Calculated properties

[hybrid DFT (HSE06)] tetragonal BaTiP2 (P4/nmm): calculated band gap = 0.00 eV
[DFT-PBEsol] Sc3CrN4 (P2/c), on the lattice of Sc3MoN4: magnetic moment = 0.34 μB per atom